According to r²SCAN, one impact of a neutral 25 eV F atom on fluorinated monoclinic HfO2(-111), with 18.3 F per nm² (incident along the normal, on a line that passes 1.14 Å from F 1.0 Å above the top and 1.30 Å from Hf 0.5 Å below the top, slab at 0 K, at the moment of the greatest force on the projectile) (remark: not checked against measurements; one trajectory, not a mean) has an E_pot relative to the resting slab plus the isolated projectile of 11.55 eV.
According to RPBE on r2SCAN geometries, one impact of a neutral 8 eV He atom on W(100) without adsorbates (incident along the normal, on a line that passes 1.21 Å from W at the top and 1.58 Å from W at the top, slab at 0 K, at the moment of the greatest force on the projectile) (remark: not checked against measurements; one trajectory, not a mean) has an E_pot relative to the resting slab plus the isolated projectile of 7.69 eV.
According to PBEsol on r2SCAN geometries, one impact of a neutral 35 eV Ar atom on adsorbate-free buckled-dimer Si(100)-p(2×2) surface (incident along the normal, on a line that passes 1.79 Å from Si at the top and 0.84 Å from Si 1.4 Å below the top, slab at 0 K, at the moment of the greatest force on the projectile) (remark: not checked against measurements; one trajectory, not a mean) has an E_pot relative to the resting slab plus the isolated projectile of 10.89 eV.
At the RPBE on r2SCAN geometries level, one impact of a neutral 25 eV Ar atom on amorphous SiO₂ slab bearing 1.4 free OH groups per square nanometer (incident along the normal, on a line that passes 1.52 Å from O 3.6 Å below the top and 1.12 Å from O 6.3 Å below the top, slab at 0 K, at the moment of the greatest force on the projectile) (remark: not checked against measurements; one trajectory, not a mean; a learned potential made the glass) shows an E_pot relative to the resting slab plus the isolated projectile of 15.78 eV.
At the r2SCAN+rVV10 on r2SCAN geometries level, one impact of a neutral 15 eV Ar atom on single-layer MoS₂ (incident along the normal, on a line that passes 1.44 Å from S at the top and 1.89 Å from S at the top, slab at 0 K, at the moment of the greatest force on the projectile) (remark: not checked against measurements; one trajectory, not a mean) shows an E_pot relative to the resting slab plus the isolated projectile of 7.49 eV.
At the PBEsol on r2SCAN geometries level, one impact of a neutral 4 eV Xe atom on Pt(111) without adsorbates (45° off-normal incidence, aimed along a line 1.08 Å from one top-layer Pt atom and 1.87 Å from another, substrate temperature 0 K, at the instant of maximum force on the projectile) (remark: not checked against measurements; one trajectory, not a mean) shows an E_pot relative to the resting slab plus the isolated projectile of 1.06 eV.
At the r2SCAN+rVV10 on r2SCAN geometries level, one impact of a neutral 5 eV Ar atom on (0001) face of graphite (60° off-normal incidence, aimed along a line 1.79 Å from one top-layer C atom and 1.37 Å from another, substrate temperature 0 K, at the instant of maximum force on the projectile) (remark: not checked against measurements; one trajectory, not a mean) shows an E_pot relative to the resting slab plus the isolated projectile of 0.91 eV.
At the r2SCAN+rVV10 on r2SCAN geometries level, one impact of a neutral 50 eV Ar atom on a-Si₃N₄ with F and NH after structural rearrangement (incident along the normal, on a line that passes 1.77 Å from H 0.7 Å above the top and 1.30 Å from N at the top, slab at 0 K, at the moment of the greatest force on the projectile) (remark: not checked against measurements; one trajectory, not a mean; a learned potential made the glass) shows an E_pot relative to the resting slab plus the isolated projectile of 21.76 eV.
According to r²SCAN, one impact of a neutral 5 eV Cl atom on Cu(111) without adsorbates (normally incident on a substrate at 0 K, aimed 0.1 Å off the outermost copper atom, along a line 0.10 Å from top-layer copper and 1.36 Å from copper 2.1 Å beneath the top, when the projectile experiences its largest force) (remark: not checked against measurements; one trajectory, not a mean) has an E_pot relative to the resting slab plus the isolated projectile of 2.65 eV.